DFT results

Within vdW-DF2, WCl$_{6}$ adsorbate on a distorted, bare cubic TaN(100) slab (coverage 0.65 per nm², intact) (remark: the same calculation in r2SCAN+rVV10 missed its lab check; the clean slab has a lower form in this method; the thin slab distorts; the surface is metastable, as it has a lower form; at best metastable, as a reacted form is lower in r2SCAN+rVV10) is found to have an E$_{ads}$ (negative for stable adsorption) of -4.59 eV. out-diffusion of hydrogen at the (100) face of rhodium (1.7 H atoms/nm², from its most stable site 2.15 to 4.3 Å deep to that up to 2.15 Å deep, no tunneling) was studied in rev-vdW-DF2 + harmonic transition-state theory, where its log10 k (k in s⁻¹) at 200 °C equals 7.0, its log10 k (k in s⁻¹) at 300 °C equals 8.0 and its log10 k (k in s⁻¹) at 400 °C equals 8.7. Within r2SCAN, a Si dangling bond (backed by three Si, a centre of the Pb family) near the interface of SiO$_{2}$ on (110)-oriented Si (1.0 Å into the Si from interface 1) (remark: one site in one model; shallow levels aren't counted) is found to have a charge state of lowest formation energy with E$_{F}$ at the silicon valence band edge of 0.00 e and a stable charge state at the Si CBM of -1 e. A C interstitial defect in AlN (aluminium nitride) (charge 0, spin 1, about Cs symmetry, nucleus: N with 4 Al at 1.88 to 1.92 Å, 2.9 Å from the atom with the most spin) was studied in r2SCAN on HSE06 geometries (remark: the ground state is unsure), where its C$_{Q}$(¹⁴N) equals 0.14 MHz and its net unpaired spin inside the atomic Voronoi polyhedron equals 0.048 electrons.